Calculated properties

Ba2AuZn5 [#63] was studied in r2SCAN, where its volume-normalised absorption cross-section of a small spherical particle in water over 400–700 nm equals 24 μm²/μm³ and its volume-normalised absorption cross-section of a small spherical particle in water over 700–1350 nm equals 3.9 μm²/μm³. Nb2AlC MAX phase was studied in r2SCAN, where its Nb 4d partial density of states at the Fermi level per eV per Nb atom equals 0.68, its Al 3p partial density of states at the Fermi level per eV per Al atom equals 0.094 and its C 2p partial density of states at the Fermi level per eV per C atom equals 0.063. Within r2SCAN, LaPd2In [#194] is found to have a wavelength at the reflectance minimum of 550 nm and a reflectivity at the dip wavelength of 32 %. Rb3Ag2FeF9 [P-3m1] was studied in HSE06, where its theoretical bandgap energy equals 0.0 eV.